{"compound": "TaVIr2", "space_group": "I4/mmm", "method": "SevenNet-l3i5 (machine-learned potential)", "E_rel (reference: P4/mmm ordering, 0% unlike pairs) [meV/atom]": -34.55}